Computed values

Ir4Rh5Ni (No. 123)
functional: LDA
average DOS within approximately ±0.2 eV of the Fermi level: 1.258 states/eV per atom

NbSnPtS6 (No. 156), at 1 GPa
functional: r2SCAN+rVV10
average DOS within approximately ±0.2 eV of the Fermi level: 0.256 states/eV per atom